{"formula": "single Ta atom on freestanding 1H-WS2 monolayer with two adjacent S column vacancies (four S atoms missing)", "xc": "r²SCAN+rVV10", "remark": "this method missed its lab check", "binding strength at the deepest site, measured from the isolated atom (positive if bound) [eV]": 6.89, "saddle-point energy for permeation relative to the free atom [eV]": -4.30, "energy relative to bulk Ta at its deepest site [eV]": 1.41, "transition-state energy of through-layer migration, bulk tantalum as reference [eV]": 4.01, "energy relative to an adatom on the pristine sheet at its deepest site [eV]": -4.54, "transition-state energy of through-layer migration, adatom on the pristine layer as reference [eV]": -1.94}
{"formula": "NbC (columbium carbide)", "sg": "Fm-3m, cubic", "case": "ruthenium impurity atoms dissolved, rich limits set by the pure elements or spontaneous vacancies, ignoring other compounds", "xc": "r2SCAN meta-GGA", "remark": "this method missed its lab check; this route is in doubt", "Nb-rich equilibrium activation enthalpy of diffusion via V_Nb, with its most stable site as the zero of energy [eV]": 7.14, "Q (V_C mechanism, equilibrium, Nb-rich, from the most stable site) [eV]": 5.36, "Q (V_Nb mechanism, equilibrium, C-rich, from the most stable site) [eV]": 7.08, "C-rich equilibrium activation enthalpy of diffusion via V_C, with its most stable site as the zero of energy [eV]": 5.54}
{"formula": "Mo (molybdenum)", "sg": "Im-3m, cubic", "xc": "GGA-PBEsol", "E_coh [eV/atom]": 7.12, "experimental value": "cohesive energy = 157.3 kcal/mol (bcc, enthalpy of atomization)"}
{"formula": "pristine (010) facet of Pnma NiSi (smallest lattice constant b)", "case": "N atom (bonded to N, and to Ni of the surface) of intact adsorbed N2, coverage 0.89 per nm²", "xc": "r²SCAN ΔSCF on r²SCAN+rVV10 geometries", "remark": "its lab check passed, but had no case like this; the thin slab distorts; the surface is metastable, as it has a lower form", "nitrogen 1s electron binding energy below the Fermi level after calibration against a single experimental peak [eV]": 400.70}
{"formula": "amorphous InGaZnO4 (cooled at 270 K/ps)", "case": "Ga atom (bonded to 4 O; 2.95 Å from the defect) at interstitial H (charge -1; as a hydroxyl; nearest metals Zn at 2.5 Å, In at 2.7 Å, Ga at 2.9 Å, In at 3.0 Å and In at 3.0 Å)", "xc": "r2SCAN meta-GGA", "remark": "such values missed their lab check; a learned potential made the glass; it may ionize in a larger cell; metals trap two of the electrons, and in HSE06 such forms are almost never as stable as charge +1", "gallium-71 quadrupolar coupling C_Q [MHz]": 18.4, "EFG asymmetry parameter η": 0.42}
{"formula": "polar orthorhombic (Pca21) Hf0.5Zr0.5O2 with Al on 6.25% of the cation sites, Ce on 3.12% of the cation sites and compensating vacancies on 1.56% of the O sites", "case": "stress-free, one quasi-random Zr15Hf14Al2CeO63 cell, single domain, axis 1 the long one and 3 along the polarization as counted from fluorite", "xc": "r²SCAN+rVV10", "remark": "not checked against measurements", "piezoelectric tensor component d33 [pm/V]": -3.3, "piezoelectric tensor component d31 [pm/V]": -2.4, "piezoelectric tensor component d32 [pm/V]": -2.4, "piezoelectric tensor component d15 [pm/V]": -3.1, "piezoelectric tensor component d24 [pm/V]": 8.4, "effective d33,f of a film clamped by its substrate, along c [pm/V]": -4.72}
{"formula": "dried amorphous SiO2, with strained, exposed Si and 1.4 free OH per nm²", "case": "reaction [C6H5N]H* + HfCl4 → [C6H5N]HfCl3* + HCl at a full inhibitor layer of aniline (bound by aniline → C6H6N* + H*; 1.4 per nm²), less one molecule per cell,, 1.45 nm² cell", "xc": "ωB97M-V//r²SCAN+rVV10", "remark": "not checked against measurements; an unconfirmed saddle; one patch of a glass that a learned potential made; the slab has a lower form", "ΔE‡ relative to the separated reactants [eV]": 0.40, "reaction barrier from the adsorbed state [eV]": 1.85}
{"formula": "RhSi (rhodium monosilicide)", "sg": "Pnma, orthorhombic", "case": "(110) face, outer planes as cut: Rh2/Si/Si/Rh2 at depths of 0.0/0.5/0.9/1.4 Å, axes: 5.6 × 3.1 × 6.4 Å", "xc": "RPBE//rev-vdW-DF2", "remark": "not checked against measurements", "surface energy γ (at mid-range chemical potentials) [J m⁻²]": 1.8}
{"formula": "rutile cell of 8 TiO2 formula units in which silicon replaces 1 of the titanium atoms", "case": "(110) film clamped to the lattice of SnO2, space group P1, the ideal rutile cell's axes a ≤ b", "xc": "r²SCAN+rVV10", "remark": "not checked against measurements; for one orientation of the dopants; the cell is polar, so this may be a frozen ferroelectric's response; undoped rutile TiO2 comes out much too soft; includes local shifts around the defects", "P_ionic from formal oxidation states [μC cm⁻²]": 12.4}
{"formula": "Si3N4 (amorphous, 4.3 NH2 + 4.3 NH per nm²)", "case": "C atom (in CH3; bonded to 3 H, and to Si of the surface) of reacted InMe3 (split into C2H6In (on N) and CH3 (on Si)), coverage 0.86 per nm²", "xc": "r²SCAN ΔSCF on r²SCAN+rVV10 geometries", "remark": "not checked against measurements; one small patch, and a learned potential made the glass; the surface is metastable, as it has a lower form; other products may be lower", "C 1s BE shift relative to C coordinated to 3 H and one In in trimethylindium (TMI) vapor [eV]": -1.07, "initial-state part of the C 1s shift (relative to C bonded to 3 H and In in gaseous InMe3) [eV]": -0.35, "final-state (screening) part of the C 1s shift (relative to C bonded to 3 H and In in gaseous InMe3) [eV]": -0.72}
{"formula": "Ti(OiPr)4 adsorbed on bare monoclinic HfO2(-111)", "case": "coverage 0.57 per nm², intact", "xc": "HSE06-D3//r²SCAN+rVV10", "remark": "not checked against measurements", "ΔE_ads (negative means binding) [eV]": -4.07}
{"formula": "B1 magnesium monoxide", "case": "Al at an interstitial site, in the growth that favours it most, with chemical potentials relative to the elements of 0 eV for Al", "xc": "r²SCAN with HSE06 band edges", "remark": "a lower state may be missing; an unsure finite-size correction; not checked against measurements", "charge-state +3 formation energy (EF at the VB maximum) [eV]": -4.03, "E_form (EF at midgap) [eV]": 5.77}
{"formula": "amorphous In-Ga-Zn-O (In:Ga:Zn = 1:4:1)", "case": "Ga atom (neighbours O at 1.79, 1.81 and 1.83 Å; nearest metal Ga at 2.92 Å; 1.91 Å from the defect) at an O vacancy (charge +1; the missing O was bonded to 2 Ga and 1 Zn; nearest metals Ga at 1.8 Å, Ga at 1.9 Å, Zn at 2.2 Å, Zn at 3.6 Å and Zn at 3.7 Å)", "xc": "LAK on r²SCAN geometries", "remark": "not checked against measurements; a learned potential made the glass; the isotropic part lacks core polarization; this form is never the stable one in HSE06", "⁶⁹Ga isotropic HFC constant [MHz]": 527, "⁶⁹Ga principal HFCC (smallest in magnitude) [MHz]": 484, "intermediate-magnitude principal value of the ⁶⁹Ga hyperfine tensor [MHz]": 489, "principal ⁶⁹Ga hyperfine coupling constant of largest magnitude [MHz]": 607}
{"formula": "amorphous In-Ga-Zn oxide (In:Ga:Zn = 10:1:1)", "case": "In atom (bonded to 6 O; 3.35 Å from the defect) at interstitial H (charge -1; as H on metal; nearest metals In at 1.8 Å, In at 1.9 Å, Ga at 3.1 Å, Ga at 3.3 Å and In at 3.3 Å)", "xc": "r2SCAN meta-GGA", "remark": "such values missed their lab check, which had only other elements; a learned potential made the glass; usually not the lowest form at this charge; includes a lasting rearrangement of the glass; the sign means little, as η is near 1", "¹¹⁵In quadrupolar coupling constant C_Q [MHz]": -142, "EFG asymmetry parameter η": 0.91}
{"formula": "an extra Ru atom in hydrogenated amorphous silicon, with 10% H", "case": "mean over cells' lowest sites", "xc": "r2SCAN meta-GGA", "remark": "not checked against measurements; a learned potential made the glass; an electronic state is unsure; charge or spin leaves the guest in some cells; inside a band", "double donor level (2+/1+) above Ev [eV]": -0.17}
{"formula": "gas-phase protolysis RuCp2 + N2H4 → Ru(NH2NH)Cp + CpH", "xc": "ωB97M-V//ωB97X-D3(BJ)", "remark": "this method missed its lab check on transition metals' reaction enthalpies", "ΔH_rxn at 298 K [kJ/mol]": 233.7, "Gibbs free energy of reaction at 100 °C and 1 bar [kJ/mol]": 215.2, "Gibbs free energy of reaction at 200 °C and 1 bar [kJ/mol]": 210.6, "Gibbs free energy of reaction at 300 °C and 1 bar [kJ/mol]": 206.1, "Gibbs free energy of reaction at 400 °C and 1 bar [kJ/mol]": 201.6}
{"formula": "diamond cubic elemental silicon", "case": "substitutional Mo atom, neutral, 2 unpaired electrons, 1e20 defects/cm³", "xc": "r²SCAN + T-matrix and Boltzmann transport", "remark": "this method missed its lab check; leaves out scattering by the defect's spin or reorientation", "drop in κ_lat at room temperature [%]": 56, "1/κ_defective − 1/κ_pristine at room temperature [m K/kW]": 7.8}
{"formula": "[MoO2F3(OH)]²⁻ dianion in the aqueous phase", "case": "distorted octahedral, singlet", "xc": "ωB97M-V/SMD//B3LYP-D4 with no outer waters", "partial charge on Mo from IAO population analysis [e]": 1.98, "mean partial charge per fluorine ligand in the intrinsic atomic orbital basis [e]": -0.70, "mean intrinsic atomic orbital (IAO) charge per oxo group [e]": -0.69, "q_IAO(OH ligand) [e]": -0.49, "partial charge on the most positive H atom from intrinsic atomic orbital analysis [e]": 0.391}
{"formula": "hydroxylated monoclinic ZrO2 (-111) surface with a bridging OH density of 4.5 nm⁻²", "case": "reaction O-H* + HfCpCl3 → O-HfCl3* + CpH (HfCpCl3 = trichloro(cyclopentadienyl)hafnium), 1.33 nm² cell, gas at 10 Pa", "xc": "transition-state theory on r²SCAN+rVV10", "remark": "this method missed its lab check on sticking probabilities; a higher saddle may lie on the way; includes a rearrangement of the surface", "Arrhenius activation energy of the reaction from the adsorbed state at 250 °C [eV]": 0.97, "log10 of the prefactor of the reaction from the adsorbed state in s⁻¹ at 250 °C": 13.5, "log10(k/s⁻¹) from the adsorbed state at 250 °C": 4.2}
{"formula": "amorphous Al2O3 with 7.2 OH per nm²", "case": "reaction O-H* + Mo(MeCp)(CO)2(NO) → O-Mo(CO)2(NO)* + MeCpH (Mo(MeCp)(CO)2(NO) = dicarbonyl(methylcyclopentadienyl)(nitrosyl)molybdenum) at a full inhibitor layer of bis(dimethylamino)dimethylsilane (bound by SiMe2(NMe2)2 + H* → SiC4H12N* + C2H7N; 1.8 per nm²), 1.11 nm² cell", "xc": "HSE06-D3(BJ)//r²SCAN+rVV10", "remark": "not checked against measurements; one patch of a glass that a learned potential made; the slab has a lower form", "reaction energy from the separated reactants to the adsorbed products [eV]": 1.67, "net reaction energy with reactants and products at infinite separation [eV]": 0.98}
{"formula": "neutral loss of CF3 on electron ionization of gaseous Mg(CF3)Cl (products: MgCl⁺ + CF3 + 2 e⁻)", "xc": "PBE0-D3(BJ)//ωB97X-D3(BJ)", "remark": "not checked against measurements", "Eth (thermochemical, 0 K) [eV]": 10.37}
{"formula": "Ag single atom on free-standing 1H-phase MoS2 monolayer with one Nb dopant occupying one Mo site", "xc": "rev-vdW-DF2 on r²SCAN+rVV10 geometries", "remark": "the same calculation in r2SCAN+rVV10 missed its lab check", "binding strength at the deepest site, measured from the isolated atom (positive if bound) [eV]": 1.99, "saddle-point energy for permeation relative to the free atom [eV]": 4.91, "energy relative to an adatom on the pristine sheet at its deepest site [eV]": -1.28, "transition-state energy of through-layer migration, adatom on the pristine layer as reference [eV]": 5.62}
{"formula": "aqueous-phase scission of the gallium–arsenic bond in Ga(OH)2(H2O)-AsH2 (a molecular model for GaAs) by H3PO4", "case": "6 further explicit waters, etchant at 1 mol/L, a path on which the metal first binds the new group", "xc": "ωB97M-V/SMD//B3LYP-D4", "remark": "this method missed its lab check; the change with temperature is unreliable; the metal has fewer neighbors than in many solids, so may react far more easily than its film; the metal may hold too few waters; ωB97M-V's barriers on metals are below measured ones", "Gibbs energy of activation at 80 °C taken as the largest increase from the reactants or any preceding minimum [kJ/mol]": 82.1, "log10 of the pseudo-first-order Eyring rate constant per bond in s⁻¹ at 80 °C and 1 mol/L etchant": 0.7, "Gibbs energy of activation at 160 °C taken as the largest increase from the reactants or any preceding minimum [kJ/mol]": 83.3, "log10 of the pseudo-first-order Eyring rate constant per bond in s⁻¹ at 160 °C and 1 mol/L etchant": 2.9}
{"formula": "N2O on clean Ru(0001)", "case": "coverage 0.99 per nm², intact", "xc": "r²SCAN+rVV10", "remark": "at best metastable, as a reacted form is lower in r2SCAN+rVV10", "net Bader charge of the adsorbate [e]": -1.22, "change in work function on adsorption (ΔΦ) [eV]": 0.34}
{"formula": "ordinary-density a-SiO2 from a bond-switching model, with one extra Zn atom", "case": "charge +1, Fermi level at mid-gap, mean over cells' lowest sites", "xc": "HSE06 on r²SCAN geometries", "remark": "not checked against measurements; the glass is a bond-switching model", "solution energy with a gas-phase Zn atom as reference [eV]": 0.70}
{"formula": "amorphous HfSiO4 network", "case": "one triplet O2 molecule, at one cell's bottleneck, in a ring of 4 Hf, 2 Si and 6 O atoms, centred 1.99 Å from the nearest atom of the undisturbed glass, closest contact O to O 2.45 Å", "xc": "transition-state theory on r²SCAN+rVV10", "remark": "not checked against measurements; a learned potential made the glass; the search can miss sites where the gas takes an electron or reacts; uncertain by an order of magnitude or more; a real film may be far more permeable", "decadic logarithm of the gas permeability coefficient in mol·m⁻¹·s⁻¹·Pa⁻¹ for that cell at infinite dilution and 25 °C": -31.5, "decadic logarithm of the gas permeability coefficient in mol·m⁻¹·s⁻¹·Pa⁻¹ for that cell at infinite dilution and 200 °C": -25.5, "decadic logarithm of the gas permeability coefficient in mol·m⁻¹·s⁻¹·Pa⁻¹ for that cell at infinite dilution and 400 °C": -22.4, "decadic logarithm of the gas permeability coefficient in mol·m⁻¹·s⁻¹·Pa⁻¹ for that cell at infinite dilution and 900 °C": -19.2}
{"formula": "Cu + Ga system (two neutral atoms in free space)", "case": "lowest electronic state found, the interaction energy over the bare nuclei's repulsion", "xc": "scalar-relativistic r²SCAN", "remark": "not checked against measurements", "V(r)/[Z₁Z₂e²/(4πε₀r)] at a separation of 0.6 Å": 0.0357, "V(r)/[Z₁Z₂e²/(4πε₀r)] at a separation of 0.7 Å": 0.0244, "V(r)/[Z₁Z₂e²/(4πε₀r)] at a separation of 0.8 Å": 0.0165, "V(r)/[Z₁Z₂e²/(4πε₀r)] at a separation of 0.9 Å": 0.0113, "V(r)/[Z₁Z₂e²/(4πε₀r)] at a separation of 1 Å": 0.00750, "V(r)/[Z₁Z₂e²/(4πε₀r)] at a separation of 1.1 Å": 0.00495}
{"formula": "the gas-phase dissociation CI2⁻ → CI + I⁻", "xc": "ωB97M-V//ωB97X-D3(BJ)", "remark": "not checked against measurements", "energy change on dissociation at 0 K [eV]": 1.28}
{"formula": "aqueous reaction Zn(OH)(H2O)2-OZn(OH)(H2O)2 + NH3 (Zn-O scission, cluster model of In, Ga, Zn or Sn oxide, e.g. IGZO, ITO)", "case": "3 further explicit waters, etchant at 1 mol/L, a path on which the metal first binds the new group", "xc": "ωB97M-V/SMD//B3LYP-D4", "remark": "this method missed its lab check; the metal has fewer neighbors than in many solids, so may react far more easily than its film; the metal may hold too few waters; ωB97M-V's barriers on metals are below measured ones; forms with a further bridge, which can be much lower, were left out", "gas-phase ΔEel part of the activation Gibbs energy at 25 °C [kJ/mol]": 65.8, "continuum solvation correction ΔΔG_solv to the free-energy barrier at 25 °C [kJ/mol]": -21.2, "ZPE correction to the activation free energy at 25 °C [kJ/mol]": -7.7, "thermal enthalpy correction to ΔG‡ (excluding ZPE) at 25 °C [kJ/mol]": 0.5, "entropic contribution (−TΔS‡) to the Gibbs free energy of activation at 25 °C [kJ/mol]": -1.2}
{"formula": "cubic yttrium sesquioxide", "sg": "Ia-3, cubic", "case": "substitutional Se on the O site", "xc": "DD-RSH-CAM", "remark": "this charge state isn't settled", "closest selenium–oxygen distance, charge state +6 [Å]": 1.66, "Se dopant offset from the lattice site at q = +6 [Å]": 2.40, "closest selenium–oxygen distance, charge state +4 [Å]": 1.75, "Se dopant offset from the lattice site at q = +4 [Å]": 2.04, "closest selenium–oxygen distance, charge state +2 [Å]": 1.82, "Se dopant offset from the lattice site at q = +2 [Å]": 1.36}
{"formula": "Ge segregated at the Σ3 (111)[1-10] symmetric tilt grain boundary in fcc Cu", "case": "one solute atom per 0.66 nm²", "xc": "GGA-PBEsol", "remark": "the same calculation in r2SCAN missed its lab check", "minimum segregation energy over all sites, relative to a substitutional site in bulk Cu (negative if bound) [eV]": -0.01}
{"formula": "NiAl (nickel monoaluminide)", "sg": "Pm-3m, cubic", "case": "Fe_Al at the (112) APB, with a shift of 1/2[11-1]", "xc": "r2SCAN meta-GGA", "remark": "this method probably overstates the magnetism", "local magnetic moment on Fe in the site adjacent to the fault plane [μB]": 2.82, "local magnetic moment on Fe in the bulk-like region away from the fault [μB]": 3.01}